Within rev-vdW-DF2, the (010) surface of Sr2PdAuIn4 in Amm2 (9.1 Å film) (remark: doubtful: it includes the strain energy of another functional's geometry) is found to have a surface energy of 0.91 J/m2.

Within r²SCAN, As3 Mg4 P5 in P1 is found to have a hole mass (harmonic mean over directions) of 0.892 m_e, a shear modulus (Hill average) of 22.90 GPa, a Young's modulus (Hill average) of 60.30 GPa, an energy of mixing from MgP2 and MgAs2 in the Pna21 structure of 19.38 meV/atom, a Poisson's ratio (Hill average) of 0.317 and a longitudinal speed of sound in a polycrystal of 5.619 km/s.

Within optB88-vdW, a neutral Sr vacancy in BaSrAg2Zn2 in P-3m1 (24-atom cell, from the pure elements) (remark: doubtful: it includes the strain energy of another functional's geometry) is found to have a defect formation energy of 2.45 eV.

A (100) slab of Ga2 Ni5 Si1 in I4/mmm (5.4-Å-thick slab) was studied in HSE (remark: doubtful: it includes the strain energy of another functional's geometry), where its surface energy equals 1.66 J/m2.

A (100) slab of Nb2 Ti1 in I4/mmm (11.4-Å-thick slab) was studied in MACE-MPA-0 (machine-learned potential), where its surface energy equals 1.94 J/m2.

Within GGA-PBEsol, a substitutional arsenic impurity at the tellurium site (site 1 of 5) in Cd2 Mg2 Te5 Zn1 in Cm (1-in-15 replacement) is found to have a theoretical widest gap near the Fermi level of 1.002 eV and a theoretical gap between filled and empty levels of 0.000 eV.

Within PET-OMAD-S (machine-learned potential), As2 Cd1 Cs2 Zn1 in P4̄m2 is found to have an elastic Debye temperature of 170.3 K.

Within r²SCAN, a (100) slab of Al3 Ga2 O8 in C2/m (9.0-Å-thick slab) is found to have a mean distance to the nearest neighbour of 1.824 Å, a distance between the film's outermost nuclei of 7.035 Å and a shortest distance between two atoms of 1.779 Å.

Within GGA-PBEsol, a substitutional sodium impurity at the silver site (site 1 of 2) in Ag3 Bi1 Se4 in I4̄2m (1-in-12 replacement) is found to have a density of states within about 0.4 eV of the Fermi level of 0.579 states/eV per atom.

Hg4TeSO8 in P2 was studied in mBJ, where its mean electron mass equals 0.42 m_e.

Within DFT-LDA, a (112̄0) slab of Cd1 Hg1 S1 Se1 in P3m1 (8.5-Å-thick slab) (remark: doubtful: it includes the strain energy of another functional's geometry) is found to have a surface energy of 0.34 J/m2.

A substitutional tantalum impurity at the scandium site (14-fold site) in Ni1 Pt2 Sc4 Zn1 in R3̄m (1-in-16 replacement) was studied in HSE, where its density of states within about 0.4 eV of the Fermi level equals 0.495 states/eV per atom.

Within HSEsol, B4 In1 Sb5 in Cm is found to have a density of states within about 0.4 eV of the Fermi level of 0.105 states/eV per atom.

Experiment gives Ti2O3 (R-3c) a formation enthalpy of -1520.8 kJ/mol (s-A (low-temperature), 298 K). Within r²SCAN, corundum-type Ti2O3 in R-3c is found to have an energy of formation of -3.20 eV/atom.

Within GGA-PBEsol, a (100) slab of As1 P1 Sr2 Zn1 in P2₁/m (7.0-Å-thick slab) is found to have an ionization energy of 3.17 eV.

A (100) slab of Nb8 Ta1 in I4/mmm (19.6-Å-thick slab) was studied in GGA-PBEsol, where its density of states within about 0.2 eV of the Fermi level equals 1.258 states/eV per atom.

Br1 Cr1 Se1 in P3m1 was studied in HSE, where its theoretical widest gap near the Fermi level equals 1.997 eV, its theoretical gap between filled and empty levels equals 1.997 eV and its largest spin moment on one atom equals 3.213 μB.

Within r2SCAN+SOC, Au substituting for Rh (site 1 of 2) in NbRh in Pmma (1 in 12) is found to have a density of states within about 0.4 eV of the Fermi level of 0.821 states/eV per atom.

Co1 Cu3 Mg1 Y1 in R3m was studied in SevenNet-l3i5 (machine-learned potential), where its bulk modulus equals 112 GPa.

Ag1 As3 Ge2 in Cc was studied in SevenNet-0 (machine-learned potential), where its energy of formation equals 0.00 eV/atom.

Mo2 Nb2 O11 in R3̄m was studied in HSE12, where its mean electron mass equals 0.67 m_e.

Within r²SCAN, a neutral Ru vacancy (site 1 of 3) in Ru3CuAl4 in P4/mmm (32-atom cell) is found to have a mean outward shift of the defect site's first shell of neighbours of 0.007 Å and a largest shift of a host atom of 0.063 Å.

A slab cut parallel to the (110) plane of Al1 Co2 Ru1 (film thickness ~8 Å) was studied in r²SCAN, where its density of states within about 0.2 eV of the Fermi level equals 0.584 states/eV per atom, its spin polarisation near the Fermi level equals -25.23 % and its largest spin moment on one atom equals 1.630 μB.

A (110) slab of As1 Ba2 in Fm3̄m (8.2-Å-thick slab) was studied in r²SCAN, where its mean distance to the nearest neighbour equals 3.336 Å, its distance between the film's outermost nuclei equals 5.524 Å and its shortest distance between two atoms equals 3.313 Å.